Calculated properties

BiGa3Te6 [R3m], fixed BiSb3Te6 cell by rVV10 -> electronic density of states near the Fermi level (within about 0.2 eV) 0.452 states/eV per atom
CaScTaCu2 [I-4m2] by PET-MAD-S 1.6 (machine-learned potential) (remark: doubtful: it relaxed to a cell whose proportions differ from the given one's by over 8%) -> C44 34.74 GPa, ν (Hill average) 0.340, polycrystalline P-wave velocity 4.207 km s⁻¹, aggregate shear-wave velocity VS 2.072 km s⁻¹, Debye temperature derived from elastic moduli 255.0 K
TaN2F4 [P-1], under uniaxial strain of +3% in the [001] direction, other dimensions fixed by LDA -> electronic density of states near the Fermi level (within about 0.2 eV) 0.654 states/eV per atom
Hf2Ta2CN3 [P3m1], fixed Hf2Zr2CN3 cell by SG4 -> electronic density of states near the Fermi level (within about 0.2 eV) 0.361 states/eV per atom
Ag2ZnGeTe4 [I-42m] by optPBE-vdW -> mean atomic volume 32.0 Å³ per atom
rock-salt calcium selenide, under uniaxial strain of +1% in the [111] direction by r2SCAN -> mean atomic volume 26.4 Å³ per atom
SrS3 (strontium trisulfide) [P-421m] by evGW0@r2SCAN -> computed band gap 3.27 eV
K2NaI2Br [Immm] by TASK (remark: doubtful) -> hole conductivity effective mass (directional harmonic mean) 2.296 mₑ